HSE06 ΔSCF on r²SCAN geometries gives interstitial Mo in α-Al2O3 (R-3c) (charge 0, atom: O with 4 Al at 1.85 to 2.16 Å and 1 Mo at 2.19 Å, 2.2 Å from the defect) (remark: such values missed their lab check) a core-level O 1s binding-energy shift (relative to the perfect crystal) of -0.32 eV. HSE06 ΔSCF on r²SCAN+rVV10 geometries gives an O atom (bonded to C and Si) of intact adsorbed SiPh(OMe)3 on hydroxylated m-HfO2(-111) slab with 2.3 singly coordinated and 2.3 bridge-bonded OH groups per nm² of surface (adsorption density 0.76 nm⁻²) (remark: not checked against measurements) a core-level O 1s binding-energy shift (relative to O bonded to C and Si in gaseous SiPh(OMe)3) of -1.26 eV. r²SCAN ΔSCF predicts that an O atom (neighbours Zn at 1.91 Å (which has 4 O), In at 2.11 Å (5 O), In at 2.15 Å (3 O); 3.48 Å from the defect) at an O vacancy holding one H (charge -1; as H on metal; the missing O was bonded to 2 In and 1 Ga; nearest metals Zn at 1.7 Å, In at 2.0 Å, In at 2.5 Å, Zn at 3.0 Å and Ga at 3.5 Å) in amorphous InGaZnO4 (cooled at 270 K/ps) (remark: not checked against measurements; a learned potential made the glass; it may ionize in a larger cell; metals trap two of the electrons, and in HSE06 such forms are almost never as stable as charge +1; without the cell's charged background, about 0.2 eV higher per unit of positive charge) has a core-level O 1s binding-energy shift (relative to its element's mean in the defect-free film) of -1.43 eV. HSE06 ΔSCF gives an O atom (bonded to 1 H at 0.96 Å and 3 Zr at 2.21 to 2.40 Å; bonded to the added H; 0.5 Å into the amorphous ZrO2 from the interface) at interstitial H (charge +1; at the interface) in a stack of a-ZrO2/a-Al2O3 stack (remark: atoms' shifts narrowly missed their lab check; one small model of the interface) a core-level O 1s binding-energy shift (relative to the mean line inside the amorphous ZrO2 without the defect) of 2.66 eV. PBEsol ΔSCF on r²SCAN+rVV10 geometries gives an O atom (bonded to N) of intact adsorbed N2O on bare Si(100) p(2×2) surface with tilted dimers (adsorption density 0.85 nm⁻²) (remark: not checked against measurements; at best metastable, as a reacted form is lower; less sure, as electrons probably drifted into a level that the hole pulls down) a core-level O 1s binding-energy shift (relative to O bonded to N in gaseous N2O) of -5.89 eV. r²SCAN ΔSCF on r²SCAN+rVV10 geometries gives an O atom (in C3H9AlNO; bonded to C and Al; accepting 2 H bonds from N) of the adsorbed product of the step N-AlMe(OiPr)* + NH3 → N-Al(NH2)(OiPr)* + CH4 (earlier: AlMe2(OiPr) monomer binds at N-H and loses Me as CH4) on AlN(10-10), with one NH2 on each top Al and one H on each top N (coverage 1.08 per nm²) (remark: not checked against measurements; the product may have lower forms) a core-level O 1s binding-energy shift (relative to O bonded to C and Al in gaseous AlMe2(OiPr)) of -1.42 eV, an initial-state part of the O 1s shift (relative to O bonded to C and Al in gaseous AlMe2(OiPr)) of -0.30 eV and a final-state (screening) part of the O 1s shift (relative to O bonded to C and Al in gaseous AlMe2(OiPr)) of -1.12 eV. PBEsol ΔSCF on r²SCAN+rVV10 geometries predicts that an O atom (in C2H3O2; bonded to C, and to Mg of the surface; accepting an H bond from O; one of 2 alike) of reacted acetic acid (split into C2H3O2 (on Mg) and H (on O)) on bare, unpassivated (100) MgO (adsorption density 0.71 nm⁻²) (remark: not checked against measurements; other products may be lower) has a core-level O 1s binding-energy shift (relative to O bonded to C in gaseous AcOH) of -2.12 eV. r²SCAN ΔSCF on HSE06 geometries gives an O atom (bonded to 1 Si at 1.67 Å and 3 Al at 1.94 to 2.19 Å; 0.8 Å into the amorphous Al2O3 from the interface at the Si face (0001) of 4H-SiC) in a stack of Al2O3 on (0001) 4H-SiC (remark: atoms' shifts narrowly missed their lab check; one small model of the interface) a core-level O 1s binding-energy shift (relative to the mean line inside the amorphous Al2O3) of -0.29 eV.